DFT results

HSE06//r2SCAN+rVV10 gives β-Si3N4(10-10) with 4.5 NH2 and 4.5 NH per nm², in which Cl has replaced 0.8 NH2 per nm² (in-plane supercell area: 1.32 nm2) a modification-induced vacuum level shift, measured against the potential deep inside the slab of 0.33 eV.
rev-vdW-DF2//r2SCAN+rVV10 gives Cl-exchanged Ge(110):H (one H per top Ge atom) with 8.8 H per nm² converted to Cl (in-plane supercell area: 1.36 nm2) (remark: r2SCAN+rVV10 missed its lab check on level shifts) a modification-induced vacuum level shift, measured against the potential deep inside the slab of 1.74 eV.